Calculated properties

Formula, Symmetry, System, Theory, Result, observed
MAB phase Mn2AlB2, -, -, DFT (r2SCAN), D_calc 5.49 g cm⁻³; cohesive energy per atom 4.88 eV per atom; D(EF) 0.36 per eV per atom, -
Fe2Al5, P63/mmc, -, DFT (r2SCAN), D_calc 4.20 g cm⁻³; energy above the lowest-energy combination of other phases 17 meV/atom; cohesive energy per atom 4.12 eV per atom; D(EF) 0.09 per eV per atom, "Fe2Al5 (orthorhombic, Cmcm): density = 4.11 g/cm³"
CsZr8W60Bi8, "Cmmm, #65", -, r2SCAN+rVV10, D_calc 15.48 g cm⁻³; energy above the lowest-energy combination of other phases 75 meV/atom; cohesive energy per atom 7.48 eV per atom; D(EF) 0.39 per eV per atom, -
NaZnGa3GeTe4, "P213, #198", -, r2SCAN+rVV10, D_calc 5.30 g cm⁻³; energy above the lowest-energy combination of other phases 61 meV/atom; cohesive energy per atom 3.03 eV per atom, -
K2HgSnTe4, "I-42m, #121", -, r2SCAN+rVV10, D_calc 5.58 g cm⁻³; cohesive energy per atom 2.70 eV per atom, -
Pb8Bi9Te9, "Amm2, #38", no spin, r2SCAN+rVV10, D_calc 8.69 g cm⁻³; cohesive energy per atom 2.98 eV per atom; D(EF) 0.13 per eV per atom, -
Sn2(CN2)3, "R3c, #161", -, DFT (r2SCAN), D_calc 3.48 g cm⁻³; cohesive energy per atom 5.13 eV per atom, -
Sc2Ta2W3Re2, "I4/mmm, #139", -, DFT (r2SCAN), D_calc 14.42 g cm⁻³; energy above the lowest-energy combination of other phases 38 meV/atom; cohesive energy per atom 7.18 eV per atom; D(EF) 0.34 per eV per atom, -
HgTiO3, "P-1, #2", -, DFT (r2SCAN), D_calc 7.59 g cm⁻³; cohesive energy per atom 4.84 eV per atom, -
cubic CaF2, -, -, DFT (r2SCAN), D_calc 3.22 g cm⁻³; energy above the lowest-energy combination of other phases -1359 meV/atom; cohesive energy per atom 5.53 eV per atom, "density = 3.181 g/cm³ (fluorite, 298 K), cohesive energy = 5.36 eV per atom (heats of formation)"
Tl3Nd3WO12, "R3, #146", -, DFT (r2SCAN), D_calc 8.46 g cm⁻³; energy above the lowest-energy combination of other phases 35 meV/atom, -
PtZr2N2, "P-3m1, #164", -, DFT (r2SCAN), D_calc 8.89 g cm⁻³; energy above the lowest-energy combination of other phases 280 meV/atom; cohesive energy per atom 6.71 eV per atom; D(EF) 0.07 per eV per atom, -